{"formula": "monoclinic ZnP2", "case": "copper replacing zinc (site 1 of 2), 1 of 8 replaced", "xc": "LDA", "remark": "doubtful", "substitution energy [eV]": 0.27}
{"formula": "orthorhombic PdZrSi", "sg": "Pnma", "case": "arsenic replacing silicon, 1 of 8 replaced", "xc": "SevenNet-l3i5 (machine-learned potential)", "substitution energy [eV]": -0.11}
{"formula": "hexagonal MoNbTa2Se8", "sg": "P-6m2", "case": "antimony replacing niobium, 1 of 4 replaced", "xc": "HSE06+D3(BJ)", "remark": "doubtful: it includes the strain energy of another functional's geometry", "substitution energy [eV]": 3.93}
{"formula": "tetragonal Sn2CdBeAs4", "sg": "I-42m", "case": "magnesium replacing beryllium, 1 of 5 replaced", "xc": "PBEsol+D3(BJ)", "remark": "doubtful: it includes the strain energy of another functional's geometry", "substitution energy [eV]": -0.13}
{"formula": "trigonal Hf2ScB6", "sg": "P-31m", "case": "tungsten replacing hafnium, 1 of 12 replaced", "xc": "PET-MAD-S 1.6 (machine-learned potential)", "substitution energy [eV]": 1.63}
{"formula": "hexagonal ZrTe", "sg": "P-6m2", "case": "scandium replacing zirconium, 1 of 18 replaced", "xc": "r2SCAN+SOC", "remark": "doubtful: it includes the strain energy of another functional's geometry", "substitution energy [eV]": -0.46}
{"formula": "L12 Fe3Ge", "case": "copper replacing germanium, 1 of 8 replaced", "xc": "SevenNet-0 (machine-learned potential)", "substitution energy [eV]": 1.11}
{"formula": "trigonal MoN", "sg": "P3m1", "case": "indium replacing molybdenum, 1 of 18 replaced", "xc": "HSE06", "substitution energy [eV]": 2.42}